Calculated properties

We ran HSE06@PBE on the (100) surface of matlockite-type BaFI in P4/nmm (6.9 Å film) and found that its conduction band minimum below the vacuum level is 1.36 eV.
We ran PBE+D3(BJ) on a sheet of BiSbSeTe2 in R3m (2 layers) (remark: doubtful) and found that its conduction band minimum below the vacuum level is 4.37 eV.
We ran DFT-PBE on the (010) face of monoclinic B3AlP2As2 in #8 (8.5 Å film) and found that its conduction band minimum below the vacuum level is 4.74 eV.
We ran DFT-HSE06 on a (110) film of Ba2YNbO6 (about 9 Å thick) and found that its conduction band minimum below the vacuum level is 2.70 eV.
When the (100) surface of LaCuOS in P4/nmm (4.0 Å film) is calculated with PBEsol+U+D3, the conduction band minimum below the vacuum level is 2.80 eV.
When the (11-20) face of hexagonal CaHCl (calcium hydride chloride) in #194 (5.8 Å film) is calculated with PBE+D3(BJ), the conduction band minimum below the vacuum level is 1.70 eV.
When the (11-20) face of rhombohedral CdZnO2 in #160 (6.9 Å film) is calculated with PBEsol+D3, the conduction band minimum below the vacuum level is 4.54 eV.
We ran DFT-r2SCAN on the (100) face of tetragonal TlGaSe2 (thallium gallium selenide) in #140 (3.9 Å film) and found that its conduction band minimum below the vacuum level is 4.46 eV.
We ran DFT-PBE on the (11-20) surface of Li2NbBiO6 in R-3 (10.4 Å film) and found that its conduction band minimum below the vacuum level is 6.18 eV.
When a film, in (110) orientation, of InSb (indium monoantimonide) (about 12 Å thick) is calculated with HSE06@PBE, the conduction band minimum below the vacuum level is 3.70 eV.
We ran DFT-PBE on a two-dimensional (2D) nanosheet of ScSbSeTe2 (remark: doubtful) and found that its conduction band minimum below the vacuum level is 2.72 eV.
We ran DFT-PBEsol on the (11-20) surface of MgZnO2 in P3m1 (4.9 Å film) and found that its conduction band minimum below the vacuum level is 3.48 eV.
In the lab, Si3N4 (amorphous) shows an electron affinity of 2.1 eV. We ran HSE06@PBE on the (0001) face of β-trisilicon tetranitride (7.3 Å film) and found that its conduction band minimum below the vacuum level is 3.40 eV.
We ran PBE+D3(BJ) on the (010) face of monoclinic GeSiO4 in #14 (8.6 Å film) and found that its conduction band minimum below the vacuum level is 5.62 eV.
In experiments on SnS (Pnma), the electron affinity is 3.65 eV (single crystal, 300 K, XPS and IPES). We ran DFT-PBEsol on the (010) surface of α-SnS in Pnma (6.0 Å film) and found that its conduction band minimum below the vacuum level is 4.35 eV.
When a sheet of tetradymite-type Sb2SeTe2 in R-3m (2 layers) is calculated with PBE+D3, the conduction band minimum below the vacuum level is 4.34 eV.
We ran DFT-PBE on the (001) face of pyrite-type magnesium difluoride (7.4 Å film) and found that its conduction band minimum below the vacuum level is 2.45 eV.
We ran DFT-r2SCAN on the (001) face of monoclinic Ge2Si in #15 (12.9 Å film, hydrogen-capped) and found that its conduction band minimum below the vacuum level is 3.50 eV.
When a sheet of SnBiSbTe4 in R3m (2 layers) is calculated with rev-vdW-DF2 (remark: doubtful), the conduction band minimum below the vacuum level is 4.53 eV.
When the (010) face of monoclinic BaSnS2 in #14 (18.7 Å film) is calculated with DFT-r2SCAN, the conduction band minimum below the vacuum level is 1.84 eV.
In experiments on InAs (phase not stated), the electron affinity is 4.9 eV (vacuum-cleaved surface). We ran WC on the (10-10) face of wurtzite indium monoarsenide (11.2 Å film) and found that its conduction band minimum below the vacuum level is 4.19 eV.
When the (010) face of orthorhombic MgCd3O4 in #38 (13.0 Å film) is calculated with DFT-PBEsol, the conduction band minimum below the vacuum level is 5.03 eV.
When a film, in (010) orientation, of MgZn2S3 (about 12 Å thick ({110} on the underlying cubic axes)) is calculated with PBE0@PBE, the conduction band minimum below the vacuum level is 2.55 eV.
When the (001) face of cotunnite-type strontium dihydride (10.8 Å film) is calculated with DFT-r2SCAN, the conduction band minimum below the vacuum level is 1.06 eV.